First-principles data

cubic cobalt monosilicide in P2_13, freestanding NW (wire axis ∥ [100], D = 1.08 nm), 38 atoms per unit cell, composition Co19Si19 | PBEsol on rescaled r2SCAN geometries (remark: this method missed its lab check on elements' work functions) | work function: 4.72 eV
one Ag atom on free-standing monolayer 1H-TaS2 with O in place of one S of the upper face, where it lands from above, in a periodic sheet of 48 atoms | rev-vdW-DF2 | work function (on the atom's side): 5.50 eV
O adsorbed on clean RuAl(110), coverage 12.0 nm⁻², surface unit cell of 1.00 nm² | r2SCAN+rVV10 (remark: a rebuilt layer, which a real surface needn't reach; r2SCAN+rVV10's magnetism here may be an artefact; this coverage is unstable against its neighbours, or a lower structure was missed; this method missed its lab check on level shifts) | work function: 4.89 eV | change in work function from the unmodified surface: 0.05 eV
F-adsorbed Al(111) (θ = 7.3 F/nm², initially adsorbate-free surface), surface unit cell of 0.83 nm² | r2SCAN+rVV10 (remark: a rebuilt layer, which a real surface needn't reach; this method missed its lab check on level shifts) | work function: 4.71 eV | change in work function from the unmodified surface: 0.52 eV
an adlayer of CH on N/Ti-terminated TiN(100), 1.07 nm² cell | rev-vdW-DF2 | work function (0.9 per nm²): 3.37 eV | mean Bader charge per adsorbate (0.9 per nm²): -0.28 e | work function (3.7 per nm²): 3.69 eV | mean Bader charge per adsorbate (3.7 per nm²): -0.26 e | work function (5.6 per nm²): 3.88 eV | mean Bader charge per adsorbate (5.6 per nm²): -0.28 e
Nb (single atom) / pristine free-standing graphene, adsorption geometry, 72-atom sheet under periodic boundary conditions | r2SCAN+rVV10 | work function (on the atom's side): 3.71 eV
Al(CH3) adsorbed on Al/Ni-terminated NiAl(110), 0.94 nm² surface supercell | rev-vdW-DF2 (remark: the surface itself rearranges) | work function (10.7 per nm²): 4.24 eV | mean Bader charge per adsorbate (10.7 per nm²): 0.67 e
cubic tantalum in Im-3m, freestanding NW (wire axis ∥ [100], D = 1.32 nm), 25-atom repeat unit | PBEsol on rescaled r2SCAN geometries (remark: this method missed its lab check on elements' work functions) | work function: 4.26 eV
In (single atom) / pristine free-standing graphene, adsorption geometry, 72-atom sheet under periodic boundary conditions | r2SCAN+rVV10 | work function (on the atom's side): 3.06 eV
adlayer of CH3CH(CH3)O on the Al-terminated (110) surface of Al3Ti, 1.4 nm² surface supercell | rev-vdW-DF2 (remark: the surface itself rearranges) | work function (5.7 per nm²): 2.98 eV
W lattice-matched in-plane to an Al(100) substrate, 1 monolayer | r2SCAN+rVV10 | work function: 5.32 eV | shortest distance from the first layer to substrate Al: 2.74 Å | magnitude of the top layer's Hirshfeld spin moment per atom: 0.00 μB | top layer's d-band centre relative to the Fermi level: -0.09 eV
hexagonal molybdenum phosphide in P-6m2, substrate-free layer, 0.8 nm thick, parallel to the (0001) plane, 5 atomic layers, Mo-terminated on both sides, ordered H adlayer of 5.5 atoms/nm² on the top surface | r²SCAN (remark: this method missed its lab check on elements' work functions; magnetic here, unlike the bulk, perhaps spuriously) | work function (mean of the top and bottom faces): 4.14 eV
Os in P63/mmc, free-standing 1.53 nm diameter [2-1-10] nanowire, 36 atoms per repeat | r²SCAN (remark: this method missed its lab check on elements' work functions) | work function: 5.07 eV
an adlayer of dmap on Si-terminated NiSi2(111), 1.15 nm² cell, dmap: 1-dimethylamino-2-propoxide | rev-vdW-DF2 | work function (0.9 per nm²): 3.58 eV | mean Bader charge per adsorbate (0.9 per nm²): -0.79 e | work function (1.7 per nm²): 2.92 eV | mean Bader charge per adsorbate (1.7 per nm²): -0.82 e | work function (2.6 per nm²): 3.02 eV | mean Bader charge per adsorbate (2.6 per nm²): -0.83 e
CN* on Al-terminated θ-CuAl2(001), 1.46 nm² surface supercell | rev-vdW-DF2 (remark: the surface itself rearranges; at best metastable in rev-vdW-DF2; may be far too high, as forms that rebuild the surface were set aside) | work function (10.9 per nm²): 6.77 eV | work function (12.3 per nm²): 7.41 eV
an adlayer of atomic P on Mo/N-terminated β-Mo2N(001), 1.08 nm² cell | rev-vdW-DF2 | work function (9.3 per nm²): 5.13 eV | mean Bader charge per adsorbate (9.3 per nm²): -0.40 e | work function (13.0 per nm²): 5.00 eV | mean Bader charge per adsorbate (13.0 per nm²): -0.26 e | work function (16.7 per nm²): 5.11 eV | mean Bader charge per adsorbate (16.7 per nm²): -0.20 e
F-covered Al3Ta(110) surface with Al termination (atomic F adlayer), 1.4 nm² surface supercell | rev-vdW-DF2 | work function (0.7 per nm²): 4.14 eV | mean Bader charge per adsorbate (0.7 per nm²): -0.98 e | work function (4.3 per nm²): 4.70 eV | mean Bader charge per adsorbate (4.3 per nm²): -0.97 e | work function (6.5 per nm²): 4.97 eV | mean Bader charge per adsorbate (6.5 per nm²): -0.97 e
cubic iridium in Fm-3m, substrate-free layer, 0.68 nm thick, parallel to the (110) plane, 5 atomic planes, ordered array of 9.5 F adatoms per nm² on the upper surface | r²SCAN (remark: this method missed its lab check on elements' work functions; magnetic here, unlike the bulk, perhaps spuriously) | work function (mean of the top and bottom faces): 6.27 eV
Ta lattice-matched in-plane to an Pd(100) substrate, 1 monolayer | r2SCAN+rVV10 (remark: the slab's magnetism may be an artefact) | work function: 5.08 eV | shortest distance from the first layer to substrate Pd: 2.76 Å | Bader charge per atom of the first layer: 0.51 e | magnitude of the top layer's Hirshfeld spin moment per atom: 0.03 μB | top layer's d-band centre relative to the Fermi level: 0.71 eV
cubic tungsten in Im-3m, freestanding NW (wire axis ∥ [110], D = 0.43 nm), 4-atom repeat unit | r²SCAN (remark: this method missed its lab check on elements' work functions) | work function: 3.74 eV
an adlayer of CN on Si-terminated tetragonal MoSi2(112), 1.24 nm² cell | rev-vdW-DF2 (remark: the surface itself rearranges; lies above a mixture of thinner and denser layers in rev-vdW-DF2; may be far too high, as forms that rebuild the surface were set aside) | work function (12.9 per nm²): 7.66 eV | mean Bader charge per adsorbate (12.9 per nm²): -1.38 e
one Cr atom adsorbed on free-standing monolayer graphene with a pentagon-heptagon grain boundary of tilt angle 21.8°, adsorption geometry, 96-atom sheet under periodic boundary conditions | r2SCAN+rVV10 | work function (on the atom's side): 3.76 eV
Mg grown pseudomorphically on TiN(111), with O filling all sites of the next N layer, 2 ML coverage | r2SCAN+rVV10 (remark: an idealized termination) | work function: 3.97 eV | shortest distance from the first layer to substrate O: 2.15 Å | magnitude of the top layer's Hirshfeld spin moment per atom: 0.00 μB
NH2 adsorbed on Al/Rh-terminated RhAl(110), 1.01 nm² surface supercell | rev-vdW-DF2 (remark: the surface itself rearranges; at best metastable in rev-vdW-DF2; a forced packing, past saturation) | work function (15.8 per nm²): 3.80 eV | mean Bader charge per adsorbate (15.8 per nm²): -0.71 e